{"compound": "KMgP", "space_group": "P4/nmm", "method": "r²SCAN+rVV10", "formation energy per atom [eV/atom]": -0.8}